Crystal & Space group & Case & Method & Remark & Result \\
\hline
vitreous HfO$_2$ & - & reaction Hf-O + H2S → Hf-SH + H-O of one molecule with one Hf-O bond, one representative bond of length 2.28 Å between the attacked Hf (bound to 8 O) and the departing O (bound to 4 Hf, at 90°, 97° and 100° to the bond) & PBE0-D3(BJ) on r2SCAN+rVV10 geometries & a learned potential made the glass; the molecule falls apart with no barrier & calculated gap of the cell at Γ (in the product) 5.88 eV \\
BTO (BaTiO$_3$) & P4mm, no. 99 & (101) surface plane, tetragonal perovskite structure, 17.2 Å slab, relaxed in the 1×1 cell, cut between atomic planes 0.05 Å apart, with O outermost on both sides, on one of the slab's two faces, for the Ti atom 1.23 Å below the outermost atom & r²SCAN & in r2SCAN the structure is unstable, or nearly so, even before it's strained; may depend on the slab's thickness & shortest Ti-O distance (the higher of its 2 distinct values) 1.733 Å \\
O interstitial near the o-HfO$_2$(100)/a-SiO$_2$ interface & - & 0.1 Å into the orthorhombic HfO2 from interface 1, bonded to 4 Hf at charge +1, bonded to 3 Hf at charge -2 & HSE06 & one site in one model; a metastable level; its depth differs with its charge; this method missed its lab check & vertical level above valence band of orthorhombic HfO2 (charge -1 to -2) 3.79 eV; relaxation energy after the vertical transition (charge -1 to -2) 1.90 eV; vertical level above valence band of orthorhombic HfO2 (charge -2 to -1) 0.47 eV; relaxation energy after the vertical transition (charge -2 to -1) 1.41 eV; mass-weighted displacement ΔQ between the charge states (-1/-2) 3.5 amu^½ Å \\
dimolybdenum carbide (Mo$_2$C) & Pbcn, no. 60 & Pd replacing Mo (PdMo), element-rich limits at μ$_i$ = μ$_i$(pure element) or where a vacancy formation energy reaches zero, other compounds neglected & RPBE on r2SCAN geometries & not checked against measurements & solution energy (Mo-rich, Pd from bulk Pd) 1.51 eV; solution energy (C-rich, Pd from bulk Pd) 1.24 eV \\
the reaction Hf(NH)I4* → Hf(HI)NI3* on Hf/N-terminated HfN(100) & - & - & harmonic transition-state theory on optB88-vdW//rev-vdW-DF2 & the same calculation in rev-vdW-DF2 missed its lab check on barriers; the path's real top is probably higher; only an estimate, as no saddle converged & log10 of the forward rate constant in s⁻¹ (200 °C) -7.3; log10 of the forward rate constant in s⁻¹ (300 °C) -3.7; log10 of the forward rate constant in s⁻¹ (400 °C) -1.1; log10 of the backward rate constant in s⁻¹ (300 °C) 12.6 \\
pentatitanium trisilicide (Ti$_5$Si$_3$) & P6$_3$/mcm, no. 193 & boron trapped by the titanium vacancy, the lowest of the inequivalent Ti sites, B coordinated by 1 Si and 8 Ti, one Si relaxed from its own site onto an Ti site & r²SCAN & rough, from a coarse k-mesh & relaxation volume -10.0 Å³ \\
AlHI$_2$(ads) → AlHI(ads) + I(ads) on Al/Cu-terminated η2-CuAl(001) in the b < c < a axis setting & - & - & harmonic transition-state theory on RPBE//rev-vdW-DF2 & - & log10 of the forward rate constant in s⁻¹ (200 °C) 9.8; log10 of the forward rate constant in s⁻¹ (300 °C) 10.4; log10 of the forward rate constant in s⁻¹ (400 °C) 10.7; log10 of the backward rate constant in s⁻¹ (300 °C, per site at unit coverages) 9.9; log10 of the reaction probability per collision from the gas (300 °C) 0.0 \\
Al3Hf & I4/mmm & free-standing 1.99 nm thick (001) film, D022 structure, 9 atomic layers, both faces Al-terminated & RPBE on rescaled r2SCAN geometries & - & density of states at the Fermi level 0.420 states/(eV atom) \\
P-doped InGaZnO$_4$ (R3m, 11.1% of Ga sites substituted, 1.4×10²¹ cm⁻³) & - & ordered uncharged dopants of point symmetry m, crystal with separate gallium and zinc layers, r2SCAN-optimized lattice of the undoped material, spin-orbit effects ignored & r²SCAN & the same calculation in HSE06 missed its lab check; another form is close in energy, and other methods may prefer it & rise of the absorption edge (undoped host with as many electrons in rigid bands) 1.882 eV; optical effective mass (undoped host with as many electrons in rigid bands) 0.639 m_e; unscreened plasma energy (undoped host with as many electrons in rigid bands) 2.42 eV \\
ruthenium monosilicide (RuSi) & Pm$\bar{3}$m, no. 221 & vacancy-mediated migration of Pt, at a Ru lattice site with a paired Ru vacancy, rich limits bounded by the pure elements or by spontaneously forming vacancies, no competing compounds included & r²SCAN & this method missed its lab check; may not be converged with the cell's size; an upper bound; diffusion in real samples may be far faster & activation energy of diffusion with equilibrium vacancies (Ru-rich) 4.58 eV; activation energy of diffusion with equilibrium vacancies (Si-rich) 4.32 eV \\
gaseous Al(SH)2 & - & name: bis(sulfanyl)aluminium & binary-encounter-Bethe (BEB) theory on Hartree-Fock orbitals with an ωB97M-V threshold & this method missed its lab check & peak total electron-impact ionization cross section 11.4 Å² \\
Au at the Σ3 symmetric tilt boundary with (112) boundary plane and [1$\bar{1}$0] tilt axis in fcc Cu & - & solute coverage of one atom per 0.63 nm² & r²SCAN & not checked against measurements & free-surface segregation energy from a substitutional site in bulk Cu (negative if bound) (solute at its most stable site on either fracture surface) -0.67 eV \\